Simulation summary

Task: estimate the HSE06 result for MgSnO3 in P21/m.
Answer: shortest Sn nearest-neighbour distance 2.000 angstrom and maximum distance from Sn to its first-shell neighbors 2.171 angstrom

Q: What does HSE06 give for TiRh2 in P2/m?
A: The mean atomic volume is 14.1 Å³/atom.